Calculated properties

* SrNbO₃/t-PbTiO₃ (P4mm)/SrNbO₃ (001) junction with SrO-terminated electrodes at zero bias (short circuit), 17 cation planes thick, ending in TiO2, cubic perovskite SrNbO3 strained to fit the film, abrupt single-domain model: PBEsol on r2SCAN+rVV10 geometries (remark: the same calculation in HSE06 missed its lab check; sensitive to the k-mesh; carriers spilled into the film in r2SCAN+rVV10, so barriers and fields reflect a pinned band edge, not the interface) electron injection barrier at the electrode from which the polarization points away -0.03 eV, electron SBH at the interface on the head side of the polarization vector -0.56 eV, Φp (P pointing away from the interface) 1.59 eV, φBp at the interface where P points from the film into the electrode 2.12 eV